DFT results

compound & space group & system & theory & remark & result & experiment \\
\hline
ordered PbSe$_{0.375}$Te$_{0.625}$ & P2/m & neutral Se$_\text{i}$ defect, supercell size: 32 atoms & r2SCAN & - & largest shift of a host atom 0.550 Å & - \\
AlHfNiPd & P6$_{3}$mc & (10$\bar{1}$0)-oriented surface, 10.8 Å thick layer & HSE06 & doubtful: it includes the strain energy of another functional's geometry & surface energy 2.3 J/m² & - \\
Ga$_{3}$In$_{3}$Sr$_{2}$Zn$_{2}$ & C2 & - & vdW-DF3-opt1 & - & density of states within about 0.4 eV of the Fermi level 0.332 states/eV per atom; energy of mixing from SrZnIn3 and SrZnGa3 in the I4mm structure 24.92 meV/atom & - \\
Ge9Si7 & R3m & neutral Ge vacancy (site 1 of 9), 48-atom cell, Ge-rich & PET-MAD-S 1.6 (machine-learned potential) & - & formation energy 2.6 eV & - \\
Mg3IrCu & Cmcm & (100) surface, 6.7 Å film & PBEsol & doubtful: the cell's symmetry or starting geometry may have kept it from a lower structure & surface energy 1.2 J/m² & - \\
CCrN$_{5}$Nb$_{5}$ & Pm & - & PBEsol+DMFT & not the ground state & largest lasting moment of a d shell in the paramagnet 2.855 μB; largest instantaneous moment of a d shell 3.116 μB & - \\
CaGe$_{2}$N$_{4}$Zn & I$\bar{4}$ & - & HSE06 & doubtful & hole mass (harmonic mean over directions) 1.693 m_e & - \\
alumina & P2$_{1}$/c & (010)-oriented surface, 18.0 Å thick layer & mBEEF & - & electron affinity 3.7 eV & Al2O3 (phase not stated): electron affinity = 1.92 eV \\